DFT results

scalar-relativistic Hartree-Fock run on Kr + Lu system (two neutral atoms in free space), lowest electronic state found, spin-unrestricted (remark: unlike r2SCAN's) finished: difference between the numbers of majority- and minority-spin electrons at 1.1 Å = 5
a collision-limit estimate on PBE0-D3(BJ) run on gas-phase reaction InHCl2 → InCl2 + H (remark: not checked against measurements) finished: log10 of an upper bound on the high-pressure rate constant in s⁻¹ at 200 °C = -13.2, log10 of an upper bound on the high-pressure rate constant in s⁻¹ at 300 °C = -8.0, log10 of an upper bound on the high-pressure rate constant in s⁻¹ at 400 °C = -4.4
CCSD(T)//ωB97X-D3(BJ) run on unimolecular decomposition of SbH2(SiH3)(g) to SbH(SiH3)(g) and H(g) (remark: not checked against measurements) finished: dissociation energy at 0 K = 2.76 eV
r²SCAN run on F/Si(111) with one F atop every surface Si atom, recoil ejection of SiF from the surface, kick along the outward normal to the group SiF as a whole, which has 3 Si-Si bonds to the surface and whose Si lies 1.61 Å below the highest atom, 1.15 nm² cell at 0 K (remark: Bader's method divides the host's own bonds unreliably) finished: Bader effective charge of the struck silicon atom before momentum transfer = 0.78 e, average net atomic charge (Bader) per Si atom bonded to it before the recoil is applied = 0.06 e
ωB97M-V//ωB97X-D3(BJ) run on H⁻ formation from gas-phase LuH by electron attachment with loss of atomic Lu (remark: not checked against measurements; includes a large, rough spin-orbit shift; an atom's spin-orbit lowering may be too small) finished: E_th (thermochemical, 0 K) = 2.38 eV
transition-state theory on rev-vdW-DF2//r2SCAN+rVV10 run on amorphous HfO2 surface bearing 6.7 OH groups per nm², reaction Hf(NMe2)4 → HfC8H24N4(H)* (in which the surface's O-H bond parts, with what it took from the surface in brackets; Hf(NMe2)4 = tetrakis(dimethylamido)hafnium) at a full inhibitor layer of trimethoxy(propyl)silane (bound by Si(nPr)(OMe)3 + H* → SiC5H13O2* + CH4O; 2.5 per nm²), less one molecule per cell,, 1.19 nm² cell, gas at 10 Pa (remark: not checked against measurements; one patch of a glass that a learned potential made; with estimated vibrations) finished: log10[k(250 °C)/s⁻¹] for the adsorbed precursor state reacting = 4.3
LAK on r2SCAN geometries run on amorphous indium gallium oxide with an atomic In:Ga ratio of 3:1, In atom (with a share of the trapped electrons; neighbours O at 2.20, 2.22, 2.32 and 2.45 Å; nearest metal In at 3.05 Å; 3.1 Å from the defect) at interstitial H (charge -1; as a hydroxyl; nearest metals In at 2.6 Å, Ga at 2.6 Å, In at 2.8 Å, In at 2.8 Å and In at 3.1 Å) (remark: such values missed their lab check, which had only other elements; a learned potential made the glass; it may ionize in a larger cell; metals trap two of the electrons, and in HSE06 such forms are almost never as stable as charge +1; includes a lasting rearrangement of the glass; the sign means little, as η is near 1) finished: indium-115 quadrupolar coupling C_Q = 236 MHz, asymmetry η_Q of the quadrupole coupling tensor = 0.98
optB88-vdW//r2SCAN+rVV10 run on bare molybdenum(110), reaction TaCl5 → TaCl2* + Cl* + Cl* + Cl* (in which further bonds part too), 1.12 nm² cell (remark: not checked against measurements; other bonds change too) finished: reaction energy to the adsorbed products relative to the separated reactants (annealed surface) = -4.92 eV
r2SCAN+rVV10 run on unsupported 6-cation-layer (001) slab cleaved from ferroelectric o-HfO2 (Pca21), polar axis c, 1×2 cell, with 2 × (OH⁻ added on the positive face and H⁺ added on the negative face), doped with 2 Sc for Hf and 1 O vacancy per 52 Å² cell, dopants in the outermost cation layer at the polarization's positive face (remark: not checked against measurements) finished: solution energy (taking up bixbyite Sc2O3 and giving off monoclinic HfO2) = 0.042 eV per Sc
HSE06 on r2SCAN geometries run on amorphous gallium zinc oxide with an atomic Ga:Zn ratio of 1:1, O atom (bonded to 1 Ga and 3 Zn; 2.74 Å from the defect) at an O vacancy (charge +2; the missing O was bonded to 2 Ga and 2 Zn; nearest metals Ga at 1.8 Å, Ga at 2.4 Å, Zn at 2.5 Å, Zn at 2.8 Å and Zn at 2.8 Å) (remark: such values missed their lab check; a learned potential made the glass; includes a lasting rearrangement of the glass) finished: C_Q (e²qQ/h) of ¹⁷O = 2.56 MHz
harmonic transition-state theory on optB88-vdW//rev-vdW-DF2 run on the reaction Al(CH3)2ClF* → Al(CH3)2F* + Cl* on Al/Ir-terminated IrAl(110) (remark: the same calculation in rev-vdW-DF2 missed its lab check on barriers; only an estimate, as no saddle converged) finished: base-10 logarithm of the forward reaction rate constant in s⁻¹ at 200 °C = 7.1, base-10 logarithm of the forward reaction rate constant in s⁻¹ at 300 °C = 8.1, base-10 logarithm of the forward reaction rate constant in s⁻¹ at 400 °C = 8.8, log10 of the reverse reaction rate per site in s⁻¹ at unit coverages and 300 °C = 3.4
HSE06 on r2SCAN geometries run on amorphous mixed oxide of indium, gallium and zinc in the atomic proportions 2:1:2, O atom (bonded to 1 In and 3 Zn at 1.91 to 2.11 Å), defect-free, quenched sample 3 (remark: such values missed their lab check; a learned potential made the glass) finished: C_Q (e²qQ/h) of ¹⁷O = -1.36 MHz